crystal & space group & case & functional & remark & result \\
\hline
bond-breaking step HCOOH* → COOH* + hydrogen adatom on molybdenum (110) with a preadsorbed CH2CHCHCH2 density of 1.8 nm⁻² & - & supercell area of 1.12 nm² & harmonic transition-state theory on r²SCAN+rVV10//rev-vdW-DF2 & the same calculation in rev-vdW-DF2 missed its lab check on clean surfaces' barriers; the layer has a lower arrangement that the search missed; the barrier may be too high, as the path starts above the reactants' lowest state; any barrier to entering the layer is left out & base-10 logarithm of the reaction probability per incident gas molecule at 300 °C, if not blocked by the layer 0.0 \\
ferroelectric o-phase (Pca21) HfO2 (111) layer between two grounded Ru (0001) contacts & - & 6 cation planes thick, hcp Ru strained to fit the film, abrupt single-domain model, polarization counted from cubic fluorite, with 1/2 O removed for each outermost cation at its top interface & TASK on r²SCAN+rVV10 geometries & not checked against measurements & shift in the average of the top and bottom electron barriers on switching the polarization from down to up -0.22 eV \\
TiC & Fm-3m, cubic & scandium impurity atoms dissolved, chemical potentials bounded by the elemental phases or spontaneous vacancy formation, competing compounds not considered & optB86b-vdW on r²SCAN geometries & the same calculation in r2SCAN missed its lab check; this route is in doubt & equilibrium activation energy Q for diffusion via Ti vacancies in the Ti-rich limit, measured from its lowest-energy site 10.80 eV; equilibrium activation energy for diffusion by the Ti vacancy mechanism, relative to its most stable site (C-rich limit) 9.94 eV \\
Ni2Si & Pnma & Os on Si's site, rich limits set by the pure elements or spontaneous vacancies, ignoring other compounds & optB86b-vdW on r²SCAN geometries & not checked against measurements & heat of solution of bulk osmium at the Ni-rich limit 1.79 eV; heat of solution of bulk osmium at the Si-rich limit 3.40 eV \\
a single Al adatom on Co(0001) under 3% of biaxial tension & - & - & RPBE & - & shortest distance to an Co atom at the transition state of the lowest-barrier hop 2.35 angstrom; elevation above the unadsorbed surface's outermost atom at the activated state of the easiest hop 1.86 angstrom; QTAIM (Bader) charge at the saddle point of the lowest-barrier hop 0.78 e; unsigned Hirshfeld spin moment of the adatom in the transition state for the easiest hop 0.03 μB \\
gas-phase reaction MoOCl3 + HN(CH3)2 → MoO(N(CH3)2)Cl2 + HCl & - & - & r²SCAN-D4//ωB97X-D3(BJ) & the same calculation in ωB97M-V missed its lab check on activation energies & activation enthalpy ΔH‡ at 298 K for the doublet pathway from isolated reactants 4.5 kJ/mol \\
amorphous phase of Hf2Si2O5N2 & - & reaction Hf-O + NH3 → Hf-NH2 + H-O of one molecule with one Hf-O bond, at one 1.89 Å bond picked as typical, with the attacked Hf bonded to 3 O and 2 N, and the leaving O to 1 Si and 1 Hf at an angle of 157° to the bond, at the transition state & r²SCAN+rVV10 & a learned potential made the glass; the attacked bond doesn't fully break & imaginary frequency (rest of the glass fixed) 335 1/cm; distance between the attacked Hf and the leaving O 2.08 angstrom; Hf···N separation of the attacked centre and the guest molecule's N 2.09 angstrom; N–H distance (N from the molecule, H the transferred atom) 2.11 angstrom; distance between the leaving-group oxygen and the transferring hydrogen 0.99 angstrom \\
rutile TiO2 & P42/mnm, tetragonal & Pt on the Ti site (PtTi), charge -2, atom: Pt with 6 O at 2.02 to 2.05 Å, part of the defect & r²SCAN ΔSCF & such values missed their lab check, which had only other elements; the ground state's spin is unsure; less sure, as charge may have moved towards the hole & Pt 4f core-level shift with respect to Pt_Ti in the 0 charge state -2.20 eV; core-hole screening contribution to the Pt 4f binding-energy shift with respect to substitutional Pt_Ti with charge 0 -0.98 eV \\
the gas-phase ligand exchange TaHF4 + BH3 → TaH2F3 + BH2F & - & - & collision-limit rate theory on CCSD(T)//ωB97X-D3(BJ) & not checked against measurements; no saddle was found, and the real rate may be far lower; the pair may be trapped as a complex & upper bound on log10 k_HPL at 100 °C (k in cm³/molecule/s) -14.3; upper bound on log10 k_HPL at 200 °C (k in cm³/molecule/s) -13.1; upper bound on log10 k_HPL at 300 °C (k in cm³/molecule/s) -12.3; upper bound on log10 k_HPL at 400 °C (k in cm³/molecule/s) -11.7 \\
CuAu-I ordered InGaAs2 & P-4m2 & C on As's site next to Sn on In's site, In and Ga in alternate (001) planes (the real alloy is mostly random), charge 0, Cs symmetry, local vibrational mode: the highest of 3 & r²SCAN & - & harm. freq. 521 1/cm; ω_harm (64-site cell, 1 k-point) 533 1/cm; vibrational frequency in the harmonic approximation with the defect's C labelled as ¹³C rather than ¹²C 501 1/cm \\
ScAl3 & Pm-3m, cubic & L12 phase, under P = 4 GPa, tensile loading along [100], remaining stress components relaxed, stress and strain referred to the hydrostatically compressed state & r²SCAN & - & transverse strain perpendicular to the loading direction and to [010] at 1% tensile strain -0.2 %; transverse strain perpendicular to the loading direction and to [010] at 2.5% tensile strain -0.4 %; transverse strain perpendicular to the loading direction and to [010] at 5% tensile strain -0.8 %; transverse strain perpendicular to the loading direction and to [010] at 7.5% tensile strain -1.1 %; transverse strain perpendicular to the loading direction and to [010] at 10% tensile strain -1.5 %; transverse strain perpendicular to the loading direction and to [010] at 12.5% tensile strain -1.8 % \\
amorphous InGaZnO4 with 6.9 OH per nm² & - & reaction O-H* + O-Ta(NtBu)(NEt2)2* → (O)2Ta(NtBu)(NEt2)* + HNEt2 (later ligand exchange; following O-H* + Ta(NtBu)(NEt2)3 → O-Ta(NtBu)(NEt2)2* + HNEt2; the grafted Ta is bonded to two O of the surface), 1.16 nm² cell & r²SCAN+rVV10 & one patch of a glass that a learned potential made & ΔE_ZPE of activation -0.09 eV; zero-point vibrational energy (ZPVE) correction to the reaction energy for forming the separated products 0.02 eV \\
amorphous SiO2 with 4.1 OH per nm² & - & band of the torsion of OH bonded to Si (mixed with the rock of CH2 bonded to C and N; the higher in wavenumber of 2 such; one mode per cell) at the reacting site after the step O-H* + SiMe3(NC4H8) → O-SiMe2(NC4H8)* + CH4, 1.5 nm² cell & rev-vdW-DF2 & not checked against measurements; one small patch, and a learned potential made the glass; the product may have lower forms & IR intensity per cell from the dynamic dipole normal to the surface 0.0 km/mol \\
5-fold site on the GaF3(01-12) surface & - & reaction Ga(OH)3* → Ga vacancy + Ga(OH)3(g) at a top Ga atom (originally bonded to 5 F), 2.01 nm² supercell & ωB97M-V//r²SCAN+rVV10 & not checked against measurements & desorption energy of the etching product 5.51 eV \\
gas-phase dissociative electron attachment e⁻ + Fe(CO)3(NCMe) → Fe(CO)2(NCMe)⁻ + CO & - & NCMe: acetonitrile & PBE0-D3(BJ)//ωB97X-D3(BJ) & not checked against measurements & thermochemical threshold at 0 K -0.21 eV \\
β-Ga2O3 & C2/m & Al on Ga's site next to Be on Ga's site, charge +1, spin 1, on the Ga site with 4 O at a mean 1.84 Å and the Ga site with 6 O at a mean 2.00 Å, about C1 symmetry, nucleus: Ga with 6 O at 1.91 to 2.18 Å, 2.18 Å from the atom with the most spin & PBEsol on HSE06 geometries & the isotropic part lacks core polarization & ⁶⁹Ga isotropic hyperfine coupling -23.5 MHz; ⁶⁹Ga anisotropic hyperfine parameter b (A∥ = a + 2b) 0.18 MHz \\
bare Cr2O3(01-12) & - & reaction Cr* + ZrCl4(g) → [1 Zr in Cr's place, with 1 Cl adsorbed]* + CrCl3(g) at a top Cr atom (originally bonded to 5 O), 1.32 nm² cell & r²SCAN+rVV10 & not checked against measurements & reaction energy of the conversion -0.14 eV \\
carbon substituting for oxygen together with added fluorine near the amorphous HfO2/amorphous In2O3 interface & - & at a depth of 6.4 Å in amorphous In2O3 from interface 1 & HSE & one site in one model; includes a wider rearrangement of the stack; an unsure charge correction; its depth differs with its charge; not checked against measurements & Eb(F) at constant q = +5 (vs. free F atom, Eb > 0 means bound) 6.47 eV \\
rhombohedral AlLaO3 & R-3c, rhombohedral & Ca on the La site (CaLa), net spin moment: 1 μB for charge 0, 0 μB for charge -1 & DD-r²SCAN & from an extrapolated curve; such barriers missed their lab check, and real ones can be far lower & classical activation energy for hole capture at charge -1, from the CC diagram 0.02 eV; Marcus barrier for valence-band hole capture by the -1 charge state 0.04 eV \\
anatase-type TiO2 with 4 substitutional P and 1 vacancy, all on the Ti sublattice, per 12-formula-unit cell & - & most stable configuration found, fully relaxed cell & r²SCAN+rVV10 & this method missed its lab check; the rutile cell is partly reconstructed; the anatase cell is partly reconstructed; these methods wrongly put other TiO2 phases below rutile & ΔE_tot w.r.t. the rutile-type phase 92.8 meV per formula unit \\
gas-phase protolysis Pt(acac)2 + HN(CH3)2 → Pt(N(CH3)2)(acac) + Hacac & - & Hacac: acetylacetone (enol), acac: acetylacetonate & r²SCAN-D4//ωB97X-D3(BJ) & the same calculation in ωB97M-V missed its lab check on transition metals' reaction enthalpies; a species has a lower, rearranged form & enthalpy of reaction at 298 K 126.7 kJ/mol \\
amorphous In-Ga-Zn oxide (In:Ga:Zn = 1:3:6) & - & O atom (bonded to 1 Ga and 3 Zn at 1.96 to 2.06 Å), defect-free, quenched sample 6 & r²SCAN & such values missed their lab check; a learned potential made the glass & ¹⁷O NMR quadrupolar coupling parameter C_Q 3.28 MHz; asymmetry parameter η of the electric field gradient tensor 0.54 \\
TaN & P-62m, hexagonal & Os_i diffusion & optB86b-vdW on r²SCAN geometries & not checked against measurements & migration barrier Em (∥ [001]) 2.57 eV; upper bound on the migration barrier for three-dimensional diffusion 3.47 eV \\
aqueous Si-Si bond oxidation by H2O2 with added HCl in the SiH2F-SiH3 cluster used to model silicon & - & 3 extra explicit H2O, preassociated etchant at 1 mol/L, concerted oxidation & DLPNO-CCSD(T)/CBS//B3LYP-D4 plus ωB97M-V/SMD solvation & this method missed its lab check & Gibbs energy change ΔG for forming the prereaction complex from the separated reactants at 25 °C 23.6 kJ/mol; ΔG‡ relative to separated reactants for 3 Si-O bonds forming, Si-Si bond breaking, O-O bond breaking and 2 H transfers, 25 °C 94.8 kJ/mol; Gibbs free energy of the product complex relative to the separated reactants at 25 °C -529.3 kJ/mol \\
2H-WSe2:Mo (P63/mmc, [Mo] = 6.7×10²⁰ cm⁻³, 4.17% of W sites) & - & non-SOC calculation, bulk layered phase, ordered array of charge-neutral dopants, undoped lattice constants from r2SCAN+rVV10 & HSE06 on r²SCAN+rVV10 geometries & not checked against measurements & EC at 0.25 of K→H minus E_CBM (undoped host) 0.256 eV; doping-induced change in the energy of the conduction valley at 0.25 of the way along K→H relative to the CBM 0.002 eV; energy separation of the K valence valley below the VBM in the pristine host 0.190 eV; doping-induced change in the K valence valley depth beneath the valence band top 0.000 eV \\
amorphous oxide with a metal composition of In:Ga:Zn = 1:4:1 & - & O atom (bonded to 2 Ga and 2 Zn; 3.05 Å from the defect) at an O vacancy holding one H (charge +1; as H on metal; the missing O was bonded to 1 In, 2 Ga and 1 Zn; nearest metals Ga at 1.8 Å, In at 2.3 Å, Ga at 2.8 Å, Zn at 2.9 Å and Zn at 3.2 Å) & r²SCAN & not checked against measurements; a learned potential made the glass; without the cell's charged background, about 0.2 eV higher per unit of positive charge; with the core hole its sign may differ & initial-state O 1s core-level binding energy shift relative to the O average in the defect-free film -0.03 eV; defect-induced initial-state shift in the O 1s binding energy of the same atom 0.37 eV \\
*IrF6 → *IrF5 + *F on Ir(211) predosed with aluminum to 3.7 atoms nm⁻² & - & supercell area of 1.09 nm² & optB88-vdW//rev-vdW-DF2 & the same calculation in rev-vdW-DF2 missed its lab check on clean surfaces' barriers; the surface itself rearranges; the clean surface was searched harder than the layer; the clean surface's value is doubtful; it binds differently on the clean surface & transition-state energy relative to that on the clean surface, both referenced to the gas phase -2.81 eV \\
antipolar orthorhombic (Pbca) HfO2 with Mg on 3.12% of the cation sites and W on 3.12% of the cation sites & - & stress-free, one quasi-random Hf30MgWO64 cell & r²SCAN+rVV10 & - & crystal volume per cation-sublattice site 32.72 Å^3 \\
amorphous oxide with a metal composition of In:Ga:Zn = 2:1:1 & - & O atom (neighbours Zn at 1.83 Å (which has 3 O), Zn at 1.95 Å (5 O), Zn at 1.97 Å (4 O); 2.78 Å from the defect) at interstitial H (charge -1; as H on metal; nearest metals In at 1.8 Å, In at 2.7 Å, Zn at 2.8 Å, Zn at 2.9 Å and Zn at 3.5 Å) & r²SCAN ΔSCF & not checked against measurements; a learned potential made the glass; usually not the lowest form at this charge; without the cell's charged background, about 0.2 eV higher per unit of positive charge & O 1s XPS binding energy shift vs. the mean over O atoms in the defect-free film -0.65 eV \\
*(CH3)2NNH2 → *CH3N(CH2)NH2 + *H on Ru(0001) predosed with oxygen to 9.8 atoms nm⁻² & - & supercell area of 1.02 nm² & r²SCAN+rVV10//rev-vdW-DF2 & the same calculation in rev-vdW-DF2 missed its lab check on clean surfaces' barriers; any barrier to entering the layer is left out & saddle-point energy with respect to the gaseous reactant -1.13 eV \\
product complex of the gas-phase ligand exchange Ir(hfac)(CO)2 + AlCl3 → IrCl(CO)2 + Al(hfac)Cl2 & - & singlet; hfac: hexafluoroacetylacetonate & PW6B95-D3(BJ)//ωB97X-D3(BJ) & not checked against measurements & H(298 K) − ΣH(free reactants, 298 K) -149.5 kJ/mol \\
Ti5Si3 & P63/mcm & interstitial O next to a vacancy of Ti, vacancy on the 4d Ti site & r²SCAN + defect scattering theory & not checked against measurements; only the initial slope, as a whole at.% may add far less; only metastable, as the same atoms are lower as a pair & average residual resistivity per at.% over crystal directions, dilute limit 120 μΩ cm per at.%; a-axis residual resistivity per atomic percent in the dilute limit 142 μΩ cm per at.%; Δρ0,c per at.% in the dilute limit 76.2 μΩ cm per at.% \\